With r²SCAN, we obtain for 193Ir Mössbauer spectroscopy of CaTaIr2Al (I-4m2, No. 119) a ΔE_Q(Ir) of -3.88 mm/s, a main component V_zz of the EFG tensor at Ir of -24.1 ×10²¹ V/m² and an EFG asymmetry (Ir) of 0.51. Calculations on an O vacancy (VO) in LiInMo3O8 (P3m1, No. 156) (Wyckoff position 3d (0.16, 0.84, 0.78)) with r2SCAN with HSE06 band edges yield a transition level ε(−/2−) measured from the VBM of 2.55 eV and a transition level ε(−/2−) measured down from the CBM of 0.13 eV. With r2SCAN+SOC, we obtain for Zr2Fe12P7 (P-6, No. 174) a magneto-crystalline anisotropy energy density K_MCA of 0.052 MJ/m³ and an E_MAE of 0.0089 meV per magnetic atom. Calculations on a Ti-on-Sr antisite (TiSr) in SrTiO3 (R-3c, No. 167) with r2SCAN with HSE06 band edges (remark: further charges may be stable; By its imaginary polar vibration the perfect crystal would distort at 0 K, and these numbers are for the undistorted form) yield a classical energy barrier for hole capture by multiphonon emission at charge +1 of 1.10 eV.